When Fe2Pt3 (R-3m) (spins alternating (11-20) planes) is calculated with PW91, the magnetic moment is 0.00 μB per atom.

When Ti3NbSi2Ge2 (#6) ((001) plane strained biaxially by +3%, remaining dimensions unchanged) is calculated with r²SCAN+D3(BJ), the density of states at the Fermi level is 0.591 states/eV per atom.